We ran DFT (PBEsol) on pseudomorphic iridium on platinum (111) (remark: the same calculation in r2SCAN+rVV10 missed its lab check on wetting) and found that its energy per atom to add monolayer 1 from the unstrained bulk metal (negative if it wets) is 0.57 eV, its energy per atom to add monolayer 2 from the unstrained bulk metal is -0.09 eV, its energy per atom to add monolayer 3 from the unstrained bulk metal is 0.00 eV, its change in surface energy from the first monolayer, against the bulk metal is 1.36 J/m², its binding energy per atom of the first monolayer against free atoms (positive if bound) is 7.81 eV and its energy per atom to bury the first monolayer under the substrate's top layer is -0.41 eV.
We ran harmonic transition-state theory on r²SCAN+rVV10//rev-vdW-DF2 on WOCl* → WCl* + O* on the Si-terminated tetragonal WSi2(112) surface (remark: the same calculation in rev-vdW-DF2 missed its lab check on barriers; the surface itself rearranges; a much lower path may exist) and found that its log10 of the backward rate constant in s⁻¹ (300 °C, per site at unit coverages) is 0.3.
When the gas-phase dissociative electron attachment e⁻ + CF3CH2 → CH2=CF2 + F⁻ (parent molecule: 2,2,2-trifluoroethyl radical) is calculated with r²SCAN-D4//ωB97X-D3(BJ) (remark: not checked against measurements), the thermochemical threshold energy at 0 K is -0.43 eV.
We ran transition-state theory on optB88-vdW//r²SCAN+rVV10 on the reaction O-H* + HfCl4 → O-HfCl3* + HCl at a full inhibitor layer of acetylacetone (enol) (bound by Hacac + OH* → C5H7O2* + H2O; 3.0 per nm²) on hydroxylated m-ZrO2(-111) with 4.5 bridging OH/nm² (1.33 nm² periodic slab, gas held at 10 Pa) (remark: not checked against measurements; from a constrained structure, not a true saddle; with estimated vibrations) and found that its log10 of the net rate per site in s⁻¹, ignoring competing reactions (150 °C) is -4.3, its log10 of the net rate per site in s⁻¹, ignoring competing reactions (250 °C) is -3.6 and its log10 of the net rate per site in s⁻¹, ignoring competing reactions (350 °C) is -3.0.
When oxygen vacancy in amorphous In–Ga–O (In:Ga = 2:1) (180-atom cell, configuration 3, Fermi energy at the conduction band edge, ½O2 reference) is calculated with hybrid DFT (HSE06) (remark: a learned potential made the glass; not checked against measurements), the formation energy at the most stable site (charge +2) is 1.11 eV and the formation energy at the most stable site (charge 0) is 1.84 eV.
We ran DFT (r2SCAN) on silicon at the Mo(110)//bcc Ta(110) coincidence interphase boundary (solute coverage 1 atom per 0.63 nm², 9:8 coincidence cell, 19.5° rotation, Ta strained 1.1% and 1.1%) (remark: not checked against measurements; an idealized interface, with no sites tried inside the Ta; an atom of the conductor has entered the other material) and found that its free-surface segregation energy from a substitutional site in bulk Mo (negative if bound) (solute on the Mo fracture surface) is -1.54 eV.
When 3C-SiC (F-43m) with B on 6.25% of the C sites (3.0×10²¹ cm⁻³) (periodic array of neutral dopants, at the undoped r2SCAN lattice, no spin-orbit coupling) is calculated with TASK on r²SCAN geometries (remark: not checked against measurements), the number of free holes per dopant is 1.
We ran DFT (r2SCAN) on a Ga atom (bonded to 5 O; 3.89 Å from the defect) at an O vacancy holding one H (charge -1; as H on metal; the missing O was bonded to 1 In and 3 Zn; nearest metals In at 1.4 Å, Zn at 2.2 Å, Zn at 2.4 Å, Zn at 3.0 Å and In at 3.2 Å) in glassy InGaZnO4 (remark: not checked against measurements; a learned potential made the glass; metals trap two of the electrons, and in HSE06 such forms are almost never as stable as charge +1; includes a lasting rearrangement of the glass; without the cell's charged background, about 0.2 eV higher per unit of positive charge; with the core hole its sign may differ) and found that its initial-state Ga 1s binding-energy shift (relative to its element's mean in the defect-free film) is -0.09 eV and its initial-state Ga 1s binding-energy shift (relative to the same atom without the defect) is 0.06 eV.